{"formula": "V12O29", "sg": "C2/m", "xc": "r2SCAN+U", "formation energy from the elements [eV atom⁻¹]": -2.3}